1. the reaction SiCl2CH3* → SiClCH3* + Cl* on Ni/Si-terminated NiSi(111): r2SCAN+rVV10//rev-vdW-DF2 (remark: the same calculation in rev-vdW-DF2 missed its lab check) energy barrier for the surface reaction from the adsorbed initial state 0.23 eV
2. bare Cu(111), tricarbonyl(trimethylenemethane)ruthenium adsorbed on a full inhibitor layer of hexanethiol (bound by HexSH → C6H13S* + ½ H2; 6.1 per nm²), less one molecule per cell,, 1.48 nm² cell: r2SCAN+rVV10 closest-contact distance r_min from adsorbate H to inhibitor H 2.27 Å, vertical position of the precursor's Ru atom relative to the topmost non-hydrogen atom of the unperturbed layer, positive above 2.0 Å, Bader charge of the adsorbate -0.01 e
3. the aqueous oxidation of the Si-H bond of Si(SiH3)(PH2)(OH)-H (a cluster model of silicon with phosphorus) by peracetic acid, 3 further explicit waters, etchant at 1 mol/L, multistep oxidation: ωB97M-V/C-PCM//B3LYP-D4 (remark: this method missed its lab check) Gibbs free energy of the reactant complex relative to the separated reactants at 25 °C 25.3 kJ/mol, Gibbs energy change at 25 °C on going from the separated reactants to transition state 1 (Si-O formation accompanied by 2 H transfers) 87.3 kJ/mol, ΔG(INT) vs. separated reactants (adduct, 25 °C) 77.8 kJ/mol, ΔG(TS2) vs. separated reactants (O–H formation, Si–H and O–O scission, H transfer, 25 °C) 124.0 kJ/mol, Gibbs free energy of the product complex relative to the separated reactants at 25 °C -422.8 kJ/mol
4. monoclinic HfO2(010) between W(110) electrodes, O atom (bonded to 1 W at 1.97 Å and 2 Hf at 2.02 to 2.07 Å; 2.0 Å into the monoclinic HfO2(010) from the electrode's outer plane) in a stack: r2SCAN ΔSCF (remark: atoms' shifts narrowly missed their lab check; one small model of the interface; the shift's zero is unsure by a few tenths of an eV) O 1s core-level shift with respect to the mean binding energy 3–5.5 Å from the metal in m-HfO2(010) -0.44 eV